DFT results

SevenNet-l3i5 (machine-learned potential) predicts that W3V (space group No. 65) has a formation energy of -0.07 eV/atom.
DFT-LDA predicts that MgCaO2 (space group No. 59) has a formation energy of -3.13 eV/atom.